Q: What does DFT-PBEsol give for Ga2SSe2 (Cm)?
A: The formation energy is -0.6 eV per atom.

Task: estimate the DFT-r2SCAN result for ordered Mg0.75Hg0.25O (Pmmm).
Answer: formation energy -2.2 eV per atom

Q: What does DFT-PBEsol give for ordered MgTe0.25Se0.75 (Pm-3m)?
A: The formation energy is -1.1 eV per atom.

Q: What does DFT-HSE06 give for Al3InSb3As (P3m1) (remark: doubtful: it includes the strain energy of another functional's geometry)?
A: The formation energy is -0.3 eV per atom.

Task: estimate the DFT-PBEsol result for BiCa2I (R-3m).
Answer: formation energy -1.2 eV per atom

Task: estimate the DFT-r2SCAN result for YCdKF6 (P312).
Answer: formation energy -3.4 eV per atom

Task: estimate the DFT-HSE06 result for Hf2Mn2Al3 (P6/mmm) (remark: not the ground state).
Answer: formation energy -0.2 eV per atom

Q: What does DFT-HSE06 give for GaAuBa4 (P4/mmm)?
A: The formation energy is -0.4 eV per atom.

Q: What does DFT (LDA) give for Nb2Mo4IrAl (Pm) (remark: doubtful: it includes the strain energy of another functional's geometry)?
A: The formation energy is -0.2 eV per atom.

Task: estimate the DFT-HSE06 result for fluorite-type LuH2 (remark: doubtful: it includes the strain energy of another functional's geometry).
Answer: formation energy -0.7 eV per atom
Measurements on it find a formation enthalpy of -208 kJ/mol.

Q: What does LAK give for Zr2GeC (R-3m) (remark: doubtful: it includes the strain energy of another functional's geometry)?
A: The formation energy is -0.8 eV per atom.

Q: What does MACE-MPA-0 (machine-learned potential) give for LuZnPO (R-3m)?
A: The formation energy is -1.9 eV per atom.

Q: What does PBEsol+D3(BJ) give for Ga3CuP2Te2 (P-4m2) (remark: doubtful: it includes the strain energy of another functional's geometry)?
A: The formation energy is -0.2 eV per atom.

Q: What does DFT-PBEsol give for Pb4SSe2Te (Pmm2)?
A: The formation energy is -0.5 eV per atom.

Q: What does PET-MAD-S 1.6 (machine-learned potential) give for PtPdCd2H8 (C2/m)?
A: The formation energy is 0.1 eV per atom.

Task: estimate the DFT-r2SCAN result for LaRbSTe (R3m).
Answer: formation energy -2.0 eV per atom

Task: estimate the LAK result for NbW2VSi8 (P4/mmm).
Answer: formation energy -0.3 eV per atom

Q: What does TPSS give for ordered GaAs0.25Sb0.75 (Pmm2)?
A: The formation energy is -0.2 eV per atom.

Task: estimate the DFT-HSE06 result for Bi2Se2Te (I4/mmm).
Answer: formation energy 0.0 eV per atom
As measured, Bi2Se2Te (R-3m) has a formation enthalpy of -128 kJ/mol, or -0.265 eV/atom.

Task: estimate the DFT-PBEsol result for Sr2BaSiO5 (Fmmm).
Answer: formation energy -3.0 eV per atom

Q: What does DFT-r2SCAN give for NbTaBaO6 (Cm)?
A: The formation energy is -3.2 eV per atom.

Q: What does rVV10 give for ReVS3Se (P3m1)?
A: The formation energy is -0.6 eV per atom.

Task: estimate the DFT-PBEsol result for Pb2ZnBeP2As2 (P1).
Answer: formation energy 0.0 eV per atom

Q: What does DFT-PBEsol give for Cu2SrSiS4 (I-42m)?
A: The formation energy is -0.9 eV per atom.

Q: What does optB88-vdW give for Al2InAsPSb (C2) (remark: doubtful: it includes the strain energy of another functional's geometry)?
A: The formation energy is -0.4 eV per atom.

Q: What does SevenNet-0 (machine-learned potential) give for Ba2AlBiO6 (Fm-3m)?
A: The formation energy is -2.2 eV per atom.

Task: estimate the MACE-MPA-0 (machine-learned potential) result for AgYAs (P6_3/mmc).
Answer: formation energy -0.7 eV per atom

Task: estimate the DFT-PBEsol result for Ga6ScMg (P4/mmm).
Answer: formation energy -0.3 eV per atom

Q: What does r2SCAN+rVV10 give for PdIr2Zr (P4/mmm)?
A: The formation energy is -0.7 eV per atom.

Q: What does RPA@r2SCAN give for damiaoite (In2Pt)?
A: The formation energy is -0.5 eV per atom.

Q: What does DFT (LDA) give for SnMg2SiAs4 (I-4)?
A: The formation energy is -0.3 eV per atom.

Task: estimate the rev-vdW-DF2 result for AuPdCa (Imma) (remark: doubtful: it includes the strain energy of another functional's geometry).
Answer: formation energy -0.7 eV per atom